compound & system & theory & remark & desorption energy of the etch product [eV] \\
\hline
MnCl$_{2}$(10-14) & reaction Mn(THF)2* + 2 Cl* → Mn vacancy + MnCl2(THF)2(g) at a top Mn atom (originally bonded to 5 Cl), 1.58 nm² slab cell & rev-vdW-DF2//r2SCAN+rVV10 & not checked against measurements; a state may be metastable & 1.98 \\
InF$_{3}$(01-12) & reaction In(NMe3)2* + 3 F* → In vacancy + InF3(NMe3)2(g) at a top In atom (originally bonded to 6 F), 1.17 nm² slab cell & r2SCAN+rVV10 & not checked against measurements; a state may be metastable & 2.88 \\
MgO(100) at zero adsorbate coverage & reaction MgCl2(N2H4)2* + 2 H* (on O) → Mg vacancy holding 2 H + MgCl2(N2H4)2(g) at a top Mg atom (originally bonded to 5 O), 1.41 nm² slab cell & rev-vdW-DF2//r2SCAN+rVV10 & not checked against measurements; a state may be metastable & 2.59 \\
fluorinated (-111) surface of monoclinic ZrO$_{2}$ with 18.0 F atoms per nm² & reaction Zr(C2H5)2* + 2 F* → Zr vacancy + ZrF2(C2H5)2(g) at a top Zr atom (originally bonded to 6 F; already out on the surface, 6.4 Å from its lattice site), rebuilt surface, 1.33 nm² simulation cell & HSE06-D3(BJ)//r2SCAN+rVV10 & not checked against measurements; the surface has many rebuilt forms, and lower ones may exist; the surface is metastable, as it has a lower form & 2.47 \\
fluorine-terminated rutile SnO$_{2}$(110) at 9.3 F nm⁻² & reaction Sn(Me2amd)3* + F* → Sn vacancy + SnF(Me2amd)3(g) (Me2amd = N,N'-dimethylacetamidinate) at a top Sn atom (originally bonded to 5 O and 1 F), 1.29 nm² slab cell & RPBE//r2SCAN+rVV10 & not checked against measurements; a state may be metastable; crowded by its periodic images; sensitive to the slab's thickness & -1.09 \\
LiF(100) & reaction Li(OiPr)* → Li vacancy + Li(OiPr)(g) at a top Li atom (originally bonded to 5 F), 1.18 nm² slab cell & HSE06-D3(BJ)//r2SCAN+rVV10 & not checked against measurements & 4.11 \\
bare α-Al2O3(0001) & reaction AlCl3(PEt3)* + 3 H* (on O) → Al vacancy holding 3 H + AlCl3(PEt3)(g) at a top Al atom (originally bonded to 3 O), 1.37 nm² cell & RPBE//r2SCAN+rVV10 & not checked against measurements; a state may be metastable & 0.82 \\
LaF$_{3}$(0001) & reaction La(OH)3* → La vacancy + La(OH)3(g) at a top La atom (originally bonded to 9 F), 1.33 nm² slab cell & r2SCAN+rVV10 & not checked against measurements & 6.53 \\
CdF2(111) & reaction Cd(NMe2)2* → Cd vacancy + Cd(NMe2)2(g) at a top Cd atom (originally bonded to 7 F), 1.50 nm² cell & rev-vdW-DF2//r2SCAN+rVV10 & not checked against measurements; a state may be metastable & 3.10 \\
In$_{2}$O$_{3}$(111) (bixbyite, Ia-3, fluorinated surface, 3.4 F/nm²) & reaction In(OH)2* + F* → In vacancy + InF(OH)2(g) at a top In atom (originally bonded to 3 O and 3 F), 1.78 nm² slab cell & r2SCAN+rVV10 & not checked against measurements & 6.81 \\
glassy HfOF$_{2}$ & reaction HfH* + 3 F* → Hf vacancy + HfHF3(g) at a top Hf atom (originally bonded to 6 F), 1.39 nm² slab cell & rev-vdW-DF2//r2SCAN+rVV10 & not checked against measurements; one site of one small amorphous model & 2.22 \\
glassy ZrF$_{4}$ & reaction ZrI3* + F* → Zr vacancy + ZrFI3(g) at a top Zr atom (originally bonded to 6 F), 1.39 nm² slab cell & HSE06-D3(BJ)//r2SCAN+rVV10 & not checked against measurements; one site of one small amorphous model & 1.76 \\
α-AlF3(11-20) & reaction AlI2* + F* → Al vacancy + AlFI2(g) at a top Al atom (originally bonded to 5 F), 1.39 nm² cell & ωB97M-V//r2SCAN+rVV10 & not checked against measurements; a state may be metastable & 3.50 \\
bare (010) surface of β-Ga$_{2}$O$_{3}$ & reaction Ga(dmae)3* + 3 H* (on O) → Ga vacancy holding 3 H + Ga(dmae)3(g) (dmae = 2-dimethylaminoethoxide) at a top Ga atom (originally bonded to 3 O), 1.37 nm² slab cell & RPBE//r2SCAN+rVV10 & not checked against measurements; a state may be metastable; crowded by its periodic images; the surface is metastable, as it has a lower form & 0.06 \\
CuCl(110) & reaction Cu(SCH3)* → Cu vacancy + Cu(SCH3)(g) at a top Cu atom (originally bonded to 3 Cl), 1.60 nm² slab cell & r2SCAN+rVV10 & not checked against measurements; the whole slab distorted, so it may not be the real surface & 3.85 \\
ScF$_{3}$ (100) facet at its site of sixfold coordination & reaction Sc(NH3)* + 3 F* → Sc vacancy + ScF3(NH3)(g) at a top Sc atom (originally bonded to 6 F), 1.62 nm² slab cell & ωB97M-V//r2SCAN+rVV10 & not checked against measurements; a state may be metastable; includes a rearrangement of the surface; the vacancy's form may be peculiar to r2SCAN+rVV10 & 4.43 \\
fluorinated bixbyite Y2O3(111), with 3.1 F per nm² & reaction YI2* + F* → Y vacancy + YFI2(g) at a top Y atom (originally bonded to 3 O and 3 F), 1.94 nm² cell & RPBE//r2SCAN+rVV10 & not checked against measurements; a state may be metastable & 5.41 \\
beta-PbF$_{2}$ (111) & reaction Pb(py)* + 2 F* → Pb vacancy + PbF2(py)(g) (py = pyridine) at a top Pb atom (originally bonded to 7 F), 1.35 nm² slab cell & r2SCAN+rVV10 & not checked against measurements; the vacancy's form may be peculiar to r2SCAN+rVV10 & 2.49 \\
β-ZrF4(100) with one added ZrF4 unit & reaction Zr(OCH3)4* → Zr(OCH3)4(g) at the added Zr atom (originally bonded to 6 F), 1.54 nm² cell & RPBE//r2SCAN+rVV10 & not checked against measurements & 0.58 \\
5-fold site on the GaF$_{3}$(01-12) surface & reaction Ga(SCH3)3* → Ga vacancy + Ga(SCH3)3(g) at a top Ga atom (originally bonded to 5 F), 2.01 nm² slab cell & rev-vdW-DF2//r2SCAN+rVV10 & not checked against measurements; a state may be metastable & 3.29 \\
anatase TiO$_{2}$(101) fluorinated to 10.3 F per nm² & reaction Ti(NH3)* + 4 F* → Ti vacancy + TiF4(NH3)(g) at a top Ti atom (originally bonded to 4 O and 2 F), 1.16 nm² slab cell & RPBE//r2SCAN+rVV10 & not checked against measurements & 0.78 \\
CoCl$_{2}$(10-14) with one added CoCl$_{2}$ unit & reaction Co(HCOO)* + Cl* → CoCl(HCOO)(g) at the added Co atom (originally bonded to 4 Cl), 1.49 nm² slab cell & r2SCAN+rVV10 & not checked against measurements & 1.82 \\
CaF2(111) & reaction CaBr2* → Ca vacancy + CaBr2(g) at a top Ca atom (originally bonded to 7 F), 1.52 nm² cell & rev-vdW-DF2//r2SCAN+rVV10 & not checked against measurements; a state may be metastable & 5.68 \\
LaCl$_{3}$(10-10) & reaction LaBr2* + Cl* → La vacancy + LaClBr2(g) at a top La atom (originally bonded to 8 Cl), 1.96 nm² slab cell & rev-vdW-DF2//r2SCAN+rVV10 & not checked against measurements & 4.56 \\